Formula	Theory	Result
O/Re(1 ML)/Ir/Re(0001) system subjected to -1% strain	r2SCAN (our DFT code, four layers)	O adsorption energy at 1/4 ML -3.71 eV; upright O vibration at 1/4 ML 537 cm⁻¹
In_Si in the film at the a-Ti$_{0.50}$Si$_{0.50}$/Si interface (sample 19, site 1, neighbors: 3 Ti, 2 Si)	a tunnelling model on r2SCAN (VASP, relaxed)	log10 of the contact resistivity in Ω cm² -9.10
As impurity occupying the Si site with 2 Ge and 2 Si neighbours on the film side of the interface between Si$_{0.5}$Ge$_{0.5}$ and amorphous Ti$_{0.50}$(Si,Ge)0.50 (site 1, sample 11)	PET-MAD (a learned potential, unrelaxed)	segregation energy from the bulk -0.624 eV
O$_2$ on (111)-oriented iridium with an oxygen adlayer of 1/4 monolayer	PET-MAD (a learned potential)	O2 dissociation barrier 0.00 eV; O2 dissociative adsorption energy -4.69 eV
Si hopping along Si²⁺-O-Si³⁺ at a Si(111)/SiO2 interface, model A (across 12: Si-O-Si 135°)	PET-MAD (a learned potential)	formation energy relative to the atom in crystalline Si 3.76 eV; migration barrier 0.349 eV
interstitial B in an amorphous Pt$_{0.50}$Si$_{0.50}$ contact film on Si (site 1, coordinated to 2 Pt, sample 3)	r2SCAN (VASP, relaxed)	segregation energy from the bulk 0.269 eV; shift of the electron barrier -0.0216 eV; volume added by the dopant 5.87 Å³
Σ3 (110) twist boundary in molybdenum with two boron interstitials, one at position 1 and one at position 2	PET-MAD (a learned potential)	segregation energy per defect -1.22 eV; boundary energy -1.19 J/m²; excess volume 0.478 Å
interstitial carbon occupying a film void with no near neighbours (site 1) in model 4 of the amorphous Ti$_{0.33}$Si$_{0.67}$-on-silicon contact	DFT-r2SCAN	volume added by the dopant -4.27 Å³; energy left once the dopant is taken out 0.00065 eV; volume change left once the dopant is taken out, in size 0.14 Å³
Σ27(115) grain boundary in Cu with S for its tight atom, in a 2-fold cell	r2SCAN (our DFT code, on a learned potential's structure, mesh ang: 32)	segregation energy per defect -0.362 eV
a Σ5 twist (100) grain boundary in Mo, second form	DFT-r2SCAN	boundary energy 2.58 J/m²; excess volume 0.325 Å
Ge hopping along Si⁴⁺-NH(for O)-Si⁴⁺ in amorphous SiO2, model G (across 21: Si-O-Si 130°)	PET-MAD (a learned potential)	energy change in the hop -0.474 eV; migration barrier 0.0709 eV
O hopping along Si³⁺-NH(for O)-Si⁴⁺ at a Si(001)/SiO2 interface, model A (across 2: Si-O-Si 124°) at +8.0% strain	PET-MAD (a learned potential)	formation energy relative to the atom in crystalline Si 3.67 eV; migration barrier 0.598 eV
substitutional Ga on Si site 1 (2 Ge and 2 Si neighbors) in layer 4 of the a-Ti$_{0.62}$(Si,Ge)0.38/Si$_{0.5}$Ge$_{0.5}$ interface (sample 1)	r2SCAN (VASP, relaxed, k points: 6)	segregation energy from the bulk -0.115 eV; shift of the electron barrier 0.528 eV; volume added by the dopant 2.01 Å³
Se hopping along Si⁰-Si²⁺-O at a Si(001)/SiO2 interface, model B (entry 21: Si-Si 2.35 Å, Si-O-Si 142°) at -1.5% strain	DFT-HSE06	energy change in the hop 2.75 eV; migration barrier 3.61 eV
O$_{ads}$ on Nb(110) (O$_2$ dose 300 L, dosing temperature 600 K)	kinetic Monte Carlo on PET-MAD (a learned potential)	oxygen coverage 0.96 ML
Si(001)/SiO$_2$ interface model A with Pb migrating along NH-Si(IV)-O around site 28 (NH substituted for one O, Si-O-Si angles 148° and 148°)	PET-MAD (a learned potential)	energy change in the hop -0.908 eV; migration barrier 0.114 eV